formula  space group  functional  result
KMnGa2(PO4)3·2H2O  C2/c  r2SCAN+U  hole mass (at 7° from a) 24 m_e; hole mass (along b) 49 m_e
Ti2O(PO4)2  P-1  r2SCAN  hole mass (at 45° from a) 6.3 m_e; hole mass (at 34° from b) 14 m_e; hole mass (at 40° from c) 29 m_e